DFT results

thorium platinum germanide (ThPt4Ge12) in No. 204 by DFT (r2SCAN) -> L* (CIELAB colour) 77, a* (CIELAB colour) 1, CIELAB b* -5, metric chroma C*ab 5
Pt3Si in C2/m by DFT (r2SCAN) -> L* (CIELAB colour) 80, a* (CIELAB colour) -1, CIELAB b* 4, metric chroma C*ab 5
intermetallic Mg3Rh2IrSn3 in No. 189 by DFT (r2SCAN) -> L* (CIELAB colour) 73, a* (CIELAB colour) 0.00, CIELAB b* 8, metric chroma C*ab 8
intermetallic Sr3AgAl4 in No. 59 by DFT (r2SCAN) -> L* (CIELAB colour) 78, a* (CIELAB colour) 0.00, CIELAB b* 5, metric chroma C*ab 5